DFT results

[r2SCAN+rVV10] bare W(110) slab, reaction Hf(NMe2)4 → C8H23HfN4* + H* (by C-H scission; Hf(NMe2)4 = tetrakis(dimethylamido)hafnium) at a full inhibitor layer of FC6H4NH2 (bound by FC6H4NH2 → C6H5NF* + ½ H2; 2.7 per nm²), less one molecule per cell,, 1.48 nm² periodic slab model: Bader atomic charge of the W atom taking part in the reaction, at the transition state = 0.20 e, Bader atomic charge of the C atom taking part in the reaction, at the transition state = 0.08 e, Bader atomic charge of the H atom taking part in the reaction, at the transition state = -0.08 e